Computed values

DFT-r2SCAN predicts that Sn3C2Si (Cm) has a C-site bond length averaged over the 4 nearest neighbours of 1.933 Å.

DFT-PBEsol predicts that CSi₂N₄ (P2₁/m) has a C-site bond length averaged over the 4 nearest neighbours of 1.524 Å.